Formula, Symmetry, System, Theory, Remark, Result
tetragonal AlHfNbO6, #102, -, rMS-RPBEl, -, average electron effective mass 1.24 m₀
tetragonal Nb4WMo5, #123, "(110) surface, 9.0 Å slab", GGA-PBEsol, doubtful, density of electronic states g(E) within roughly 0.2 eV on either side of the Fermi level 0.785 states/eV per atom
U3Al2Si3, I4cm, "Nb substituting for U (10-fold site), 1 in 12", GGA-PBEsol, -, "unit-cell parameter a 7.302 Å; unit-cell edge length c 10.82 Å; doped-site bond distance d_avg, averaged over the 10 nearest neighbours 2.801 Å; volume change per atom -2.019 %"
monoclinic Cd5S2SeTe2, #8, -, HSE06 hybrid DFT, -, unit-cell parameter a 14.55 Å; b-axis lattice constant 4.391 Å; unit-cell edge length c 10.75 Å
Mn3Ni, P63/mmc, "(0001) surface, 3.9 Å film", DFT-LDA, doubtful: it includes the strain energy of another functional's geometry, surface energy per unit area 3.23 J/m^2
rhombohedral Rh3Cu5, #166, "v_{Cu}[0] center (site 3 of 3), 32-atom supercell", HSE06 hybrid DFT, -, density of electronic states g(E) within roughly 0.4 eV on either side of the Fermi level 0.628 states/eV per atom
monoclinic Zr6FeZn, #12, "v_{Zr}[0] center (12-fold site), 32-atom cell, chemical potentials of the pure elements", GGA-PBEsol, -, formation enthalpy 2.53 eV
rhombohedral Sc8Bi3AsTe4, #166, "I_{Te} center (site 1 of 2), 1 out of 8", r2SCAN+SOC, -, density of electronic states g(E) within roughly 0.4 eV on either side of the Fermi level 0.535 states/eV per atom
tetragonal BaAuZn2Ge, #107, "In_{Au} center, 1 out of 5", HSE06 hybrid DFT, -, ΔE_sub 0.49 eV
ZrTaCo3Ni, R3m, -, GGA-PBEsol, -, atomic volume 12.7 Å3/atom
tetragonal MgCo5Ga4, #123, -, MACE-MPA-0 (machine-learned potential), -, incompressibility 153 GPa
In5AlPSb5, P1, "neutral O interstitial, 36-atom cell, from the pure elements", GGA-PBEsol, -, formation enthalpy -2.19 eV
L21 TiCu2Al, -, "Zr_{Ti} center, 1 out of 8", N12, -, density of electronic states g(E) within roughly 0.4 eV on either side of the Fermi level 0.483 states/eV per atom
hexagonal LaPt2Ag3, #191, "Y_{La} center, 1 out of 6", r2SCAN meta-GGA, -, "unit-cell parameter a 5.429 Å; unit-cell edge length c 4.650 Å; doped-site bond distance d_avg, averaged over the 6 nearest neighbours 3.071 Å; volume change per atom -0.649 %"
orthorhombic PdF4, #64, "2D form, 1L", HISS, doubtful, electron affinity (EA) 10.02 eV
Nb3Mo5CN7, Pm, "neutral Nb-on-Mo antisite (site 2 of 5), 32-atom cell", r2SCAN meta-GGA, -, "avg. 1NN radial relaxation around the defect (+ outward, − inward) 0.020 Å; largest host-atom relaxation distance 0.027 Å"
cubic ThIrBi, #216, "(110) surface, 4.8 Å slab", mTASK, -, electron affinity (EA) 2.16 eV
orthorhombic WMo3S4Te4, #25, "v_{Te}[0] center (next to 2 Mo and 1 W), 24-atom supercell", evGW0@r2SCAN, -, theoretical largest gap near E_F 0.780 eV; theoretical energy of the lowest unoccupied state relative to the highest occupied state 0.780 eV
triclinic VOF2, #1, "Ga_{V} center (site 4 of 4), 1 out of 12", r2SCAN meta-GGA, -, net μ_spin per cell 10 μB; max. atomic spin moment m_s 1.379 μB
tetragonal Sr5Pt2Sn, #140, -, HSE06 hybrid DFT, -, stiffness matrix element C33 46.34 GPa; stiffness matrix element C44 18.50 GPa; Hill-averaged Poisson ratio 0.293
hexagonal Ta3W2N5, #187, -, r2SCAN+SOC, -, density of electronic states g(E) within roughly 0.4 eV on either side of the Fermi level 0.345 states/eV per atom
hexagonal Nb2BGe, #194, -, WC, -, density of electronic states g(E) within roughly 0.4 eV on either side of the Fermi level 0.462 states/eV per atom
orthorhombic WPt5, #65, "(100) surface, 7.8 Å slab", GGA-PBEsol, -, surface energy per unit area 2.45 J/m^2
tetragonal GaAl2AsSb2, #119, "(100) surface, 6.4 Å slab", HISS, -, theoretical minimum vertical band gap 1.173 eV
trigonal MgCdZnSe3, #156, "v_{Mg}[0] center, 54-atom cell, chemical potentials of the pure elements", r2SCAN+D3(BJ)-ATM, doubtful: it includes the strain energy of another functional's geometry, formation enthalpy 5.36 eV
tetragonal Zr3TiNb2Sb2, #107, -, PET-OMat-S (machine-learned potential), -, atomic volume 20.6 Å3/atom
orthorhombic NbNi2, #63, "(100) surface, 7.8 Å slab", DFT-LDA, -, density of electronic states g(E) within roughly 0.2 eV on either side of the Fermi level 1.107 states/eV per atom
trigonal Ta7NbN4, #156, -, BEEF-vdW, -, density of electronic states g(E) within roughly 0.4 eV on either side of the Fermi level 0.432 states/eV per atom
Ca4AgAu3Pb8, I-42m, -, HSE06 hybrid DFT, -, density of electronic states g(E) within roughly 0.4 eV on either side of the Fermi level 0.395 states/eV per atom
tetragonal CaMnSb2, #129, "(101) surface, 4.0 Å slab", GGA-PBEsol, not the ground state, surface energy per unit area 0.71 J/m^2
trigonal TaCrGaC, #164, -, WC, -, density of electronic states g(E) within roughly 0.2 eV on either side of the Fermi level 0.617 states/eV per atom
kingstonite (Rh3S4), -, "v_{Rh}[0] center (site 2 of 4), sulfur-rich, 42 atoms/cell", MACE-MPA-0 (machine-learned potential), -, formation enthalpy 0.64 eV